PBEsol run on tetragonal AuTiZr2 (P4/mmm, No. 123) finished: density of states within about 0.2 eV of the Fermi level = 0.872 states/eV per atom, mean Fermi velocity = 2.574 10⁵ m/s, shear modulus (Hill average) = 41.45 GPa, Young's modulus (Hill average) = 112.0 GPa, elastic constant C11 = 182.0 GPa, elastic constant C12 = 68.97 GPa
PBEsol run on rhombohedral ordered AlSb0.75As0.25 (R-3m, No. 166), at p = 6 GPa finished: density of states within about 0.2 eV of the Fermi level = 0.379 states/eV per atom